Computed values

formula & case & theory & remark & specific resistance added to the clean boundary's [fΩ m²] & specific resistance [fΩ m²] & mean electron reflection probability [%] & Landauer conductance per area [×10¹⁵ S/m²] \\
\hline
O interstitial at the asymmetric Σ27 (1 -4 1)/(-11 -4 5) grain boundary in fcc Cu (35.4° misorientation) & site at rank 1 of 91 in descending stability according to a machine-learned interatomic potential, solute atoms per area 1.23 nm⁻² & PBEsol + Landauer transport & the same calculation in r2SCAN missed its lab check on pure metals' clean boundaries & 0.143 & 0.311 & 26.1 & 0.8382 \\